First-principles data

hexagonal ThPtAl(11-20) slab (P-62m, #189); DFT (r2SCAN); surface energy 1.45 J/m2
monoclinic LiMgAg4(20-1) slab (C2/m, #12); DFT (r2SCAN); surface energy 0.89 J/m2
hexagonal ScFe6Ge6(10-10) slab (P6/mmm, #191); DFT (r2SCAN); surface energy 1.38 J/m2
rhombohedral Ca3Mg2Ni13(01-12) slab (R-3m, #166); r2SCAN+rVV10; surface energy 1.75 J/m2
orthorhombic Gd2InSbO7(010) slab (Imma, #74); DFT (r2SCAN); surface energy 1.27 J/m2
triclinic Ag2CdZn3Ga2Se8(01-1) slab (P1, #1); DFT (r2SCAN); surface energy 0.29 J/m2
orthorhombic VCoB3(170) slab (Cmcm, #63), no spin; DFT (r2SCAN); surface energy 2.88 J/m2
orthorhombic BiReO4(110) slab (Cmcm, #63); DFT (r2SCAN); surface energy 0.99 J/m2
hexagonal Zr10In3Bi3(10-10) slab (P-62m, #189); DFT (r2SCAN); surface energy 1.37 J/m2
YFe2Al10 (Cmcm), (100) surface, no spin; DFT (LDA); surface energy 1.47 J/m2
trigonal ScHf2C3(10-12) slab (P-3m1, #164); DFT (r2SCAN); surface energy 1.77 J/m2
tetragonal CuMg2AlSe4(102) slab (I-42m, #121); r2SCAN+rVV10; surface energy 0.65 J/m2
YWN2 (Pnma), (011) surface; DFT (r2SCAN); surface energy 2.03 J/m2
pyrite-type CdS2(100) slab; r2SCAN+rVV10; surface energy 0.49 J/m2
tetragonal tungsten bronze Ba3Nb5O15(001) slab; DFT (r2SCAN); surface energy 1.04 J/m2
NaYGeO4 (Pnma), (010) surface; DFT (r2SCAN) (remark: may be polar); surface energy 1.31 J/m2
tetragonal HgGa4As4S(130) slab (I-4, #82); r2SCAN+rVV10; surface energy 0.80 J/m2
orthorhombic Ca2Ni2Cu(011) slab (Immm, #71), no spin; r2SCAN+rVV10; surface energy 1.13 J/m2
tetragonal BaCu2S2(105) slab (I4_1/amd, #141); DFT (r2SCAN); surface energy 0.44 J/m2
orthorhombic Sc5MgIn2(100) slab (Amm2, #38); DFT (r2SCAN); surface energy 1.13 J/m2
orthorhombic DyTiFe5Co6(101) slab (Imm2, #44); DFT (r2SCAN); surface energy 2.14 J/m2
alpha-ZrSi(110) slab; DFT (r2SCAN); surface energy 1.84 J/m2
tetragonal Fe5Co(210) slab (P4/mmm, #123); DFT (r2SCAN); surface energy 2.72 J/m2
Hf6C (P-31m), (10-10) surface; DFT (r2SCAN); surface energy 1.82 J/m2